Simulation summary

When ordered Ge0.5Si0.5O2 (space group Cmmm) (+3% uniaxial strain along [100], other dimensions held) is calculated with PBE0, the computed bandgap energy is 5.37 eV.